First-principles data

HSE06 with spin-orbit coupling gives SbF3 in Ama2 a linear coefficient of the valence edge's spin splitting in HSE06 of 0.18 eV Å, an overall share of the conduction edge's spins on one axis in HSE06 of 100 %, an excess of the least direct gap over the band gap with spin-orbit coupling in HSE06 of 0.21 eV, an overall share of the valence edge's spins on one axis in HSE06 of 69 % and a valley splitting of the valence edge in HSE06 of 0.000 meV.